Computed values

When Ta(HI)NI2 adsorbed on N-terminated ε-TaN(10-11) is calculated with rev-vdW-DF2 (remark: some starts fell apart, so it may be short-lived), the d_Ta–N of the adsorbed species is 1.85 Å.